Calculated properties

Q: What does r²SCAN+rVV10 give for the etch step (*NH)2(*O)Si(OH) + H2O(g) → (*NH)(*O)Si(OH)2 + *NH2 (H2O breaking the Si-N back bond) on non-crystalline Si2N2O with functional groups at areal densities of 1.7 nm⁻² (NH2), 3.4 nm⁻² (OH) and 3.4 nm⁻² (NH) (at the Si that starts bonded to O at 1.62, O at 1.66, N at 1.70 and N at 1.73 Å, whose 1.73 Å bond breaks, 1.18 nm² cell) (remark: one patch of a glass that a learned potential made; one site of one small amorphous model; the surface is metastable, as it has a lower form)?
A: The zero-point correction to the activation barrier (from the adsorbed state) is -0.05 eV, the zero-point correction to the transition-state energy (relative to the separated reactants) is 0.05 eV and the zero-point correction to the adsorption energy before reaction is 0.09 eV.

Q: What does harmonic transition-state theory on r²SCAN+rVV10//rev-vdW-DF2 give for cyclo[CH2CH2CH2CH2CH2CH2CH2CH]_ads → cyclo[CH2CH2CH2CH2CH2CH2CHCH]_ads + H_ads at the rhodium (111) surface (remark: the same calculation in rev-vdW-DF2 missed its lab check on barriers; the slab's lower magnetic state isn't used)?
A: The log10 of the forward rate constant in s⁻¹ (200 °C) is 9.4, the log10 of the forward rate constant in s⁻¹ (300 °C) is 10.1, the log10 of the forward rate constant in s⁻¹ (400 °C) is 10.6 and the log10 of the backward rate constant in s⁻¹ (300 °C, per site at unit coverages) is 4.0.

Q: What does HSE06 on r²SCAN geometries give for an O atom (bonded to 2 In and 1 Ga; 2.61 Å from the defect) at interstitial H (charge -1; as H on metal; nearest metals Zn at 1.8 Å, In at 1.9 Å, Zn at 2.5 Å, Ga at 2.8 Å and In at 3.1 Å) in low-density amorphous InGaZnO4 (5.53 g/cm³) (remark: such values missed their lab check; a learned potential made the glass; usually not the lowest form at this charge)?
A: The quadrupole coupling C_Q of ¹⁷O is 3.69 MHz.

Q: What does r²SCAN with half a core hole give for an O atom (neighbours In at 2.06 Å (which has 6 O), In at 2.08 Å (6 O), In at 2.11 Å (6 O)) in a-InGaZnO (In:Ga:Zn = 4:1:1) (defect-free, quenched sample 3, 1 eV broadening, energy scale calibrated to ZnO's measured peak) (remark: such values missed their lab check; a learned potential made the glass)?
A: The onset of the O K-edge absorption (where the cross-section reaches 0.25 Mb) is 531.14 eV, the centroid of the O K-edge absorption (over 528 to 548 eV) is 538.47 eV, the peak energy of the O K-edge absorption (1st of 2 peaks) is 533.3 eV and the peak energy of the O K-edge absorption (2nd of 2 peaks) is 539.5 eV.

Task: estimate the transition-state theory on optB88-vdW//r²SCAN+rVV10 result for (1,3-cyclohexadiene)(p-cymene)ruthenium adsorbed on a full inhibitor layer of acetylacetone (enol) (bound by Hacac → C5H7O2* + ½ H2; 2.5 per nm²) on Ru (0001), bare (1.57 nm² cell) (remark: not checked against measurements; with estimated vibrations).
Answer: Arrhenius activation energy of molecular desorption (250 °C) 1.12 eV, log10 of the rate constant of molecular desorption in s⁻¹ (150 °C) 5.6, log10 of the rate constant of molecular desorption in s⁻¹ (250 °C) 8.2 and log10 of the rate constant of molecular desorption in s⁻¹ (350 °C) 9.9

Q: What does r²SCAN+rVV10 give for the reaction B-C + NH3 → B-NH2 + H-C of one molecule with one B-C bond in amorphous Si28B24N54C8H10 cell representing SiBCN with 8 at.% H (at one 1.55 Å bond picked as typical, with the attacked B bonded to 2 N and 1 C, and the leaving C to 2 B and 2 Si at angles of 99°, 111° and 118° to the bond) (remark: barely checked against measurements; the glass is a bond-switching model; other bonds change too; this glass's gap and easiest reactions may be those of defects; probably about 0.2 eV too low, to judge by coupled cluster on molecules; includes the molecule's move from another atom, where it may react more easily)?
A: The activation barrier (from the molecule's lowest state beside the bond) is 2.89 eV.

Task: estimate the RPBE//r²SCAN+rVV10 result for the reaction Ga* + 3 F* + 3 HCl(g) → Ga vacancy + GaCl3(g) + 3 HF(g) at a top Ga atom (originally bonded to 3 F and 2 O) on fluorinated β-Ga2O3(010), θ(F) = 11.6 nm⁻² (1.37 nm² cell) (remark: r2SCAN+rVV10 missed its lab check on which materials etch; the surface is metastable, as it has a lower form).
Answer: overall reaction energy per atom removed 1.13 eV

Task: estimate the optB88-vdW on rev-vdW-DF2 geometries result for an ordered monolayer of the phosphonic acid C8H19O3P (R-PO(OH)2 → RPO3H* + ½ H2, R = octyl) on bare (110)-oriented tungsten surface (4.04 molecules per nm², 2 per cell) (remark: not checked against measurements).
Answer: reaction energy per molecule (from the uncoated surface and the gas, negative if favourable) -3.63 eV

Task: estimate the DFT-r2SCAN result for Au (space group Fm-3m) (in tension along [100], other stresses relaxed) (remark: past the first instability in r2SCAN).
Answer: transverse strain (along [010], at 25% tensile strain) -6.6 %, transverse strain (along [010], at 27.5% tensile strain) -6.9 %, transverse strain (along [010], at 30% tensile strain) -7.1 %, transverse strain (along [010], at 32.5% tensile strain) -7.3 %, transverse strain (along [010], at 35% tensile strain) -7.5 % and transverse strain (along [010], at 37.5% tensile strain) -7.7 %

Task: estimate the rev-vdW-DF2 result for the band of the bend of OH bonded to Si (mixed with the rock of CH3 bonded to N; 2 modes per cell) at the reacting site after the step O-H* + O-Hf(C5H5)(NMe2)2* → (O)2Hf(C5H5)(NMe2)* + HNMe2 (earlier: HfCp(NMe2)3 binds at O-H and loses NMe2 as HNMe2) on a-SiO2 (4.1 OH/nm²) (1.5 nm² cell) (remark: such values missed their lab check in r2SCAN+rVV10; one small patch, and a learned potential made the glass; the product may have lower forms).
Answer: harmonic wavenumber (intensity-weighted mean) 1122 cm-1

Q: What does r²SCAN with HSE06 band edges give for the La_Al defect in YAG (Y3Al5O12) (space group Ia-3d) (on the 16a site with 6 O neighbours at a mean 1.92 Å, with the pure elements as reservoirs) (remark: not converged with the cell's size; not checked against measurements)?
A: The formation energy with Fermi level in mid gap is 2.01 eV and the most stable charge with Fermi level in mid gap is 0.00 e.

Task: estimate the r²SCAN-D4/SMD//B3LYP-D4 result for the aqueous cleavage of the Ga-P bond of GaCl2(H2O)-PH2 (a cluster model of GaP) by OH⁻ (3 further explicit waters, etchant at 1 mol/L, hydrolysis) (remark: this method missed its lab check; includes the metal's uptake of water; the metal may hold too few waters).
Answer: Gibbs energy of the reactant complex relative to the separated reactants (25 °C) -64.8 kJ/mol, Gibbs energy of the transition state relative to the separated reactants (Ga-O forms, Ga-P breaks and H transfer, 25 °C) 38.2 kJ/mol and Gibbs energy of the product complex relative to the separated reactants (25 °C) -68.5 kJ/mol

Task: estimate the DFT-r2SCAN result for zinc blende GaN co-doped with 4.17% Ca and 4.17% Zr on the cation sites (stress-free, one quasi-random Ga44Ca2Zr2N48 cell) (remark: the same calculation in HSE06 missed its lab check).
Answer: calculated band gap (counting any defect levels) 1.66 eV

Q: What does DFT-r2SCAN give for halite-type Ga0.75Sc0.25N with gadolinium replacing 2.08% of the host cations (stress-free, one quasi-random Ga35Sc12GdN48 cell) (remark: the same calculation in r2SCAN+rVV10 missed its lab check)?
A: The energy relative to the wurtzite phase is 519.8 meV per formula unit.

Task: estimate the B2GP-PLYP-D3(BJ)//ωB97X-D3(BJ) result for the DEA reaction of an isolated Al(OSiH3) molecule yielding Al⁻ and neutral SiH3O (remark: not checked against measurements).
Answer: thermochemical threshold energy at 0 K 5.69 eV

Q: What does scalar-relativistic r²SCAN give for a two-atom system of uncharged Ar and Ag in free space (lowest electronic state found, positive if the Ag end is positive)?
A: The dipole moment (0.25 Å apart) is 0.81 D, the dipole moment (0.3 Å apart) is -0.37 D, the dipole moment (0.35 Å apart) is -1.95 D, the dipole moment (0.4 Å apart) is -3.70 D, the dipole moment (0.45 Å apart) is -3.80 D and the dipole moment (0.5 Å apart) is -3.10 D.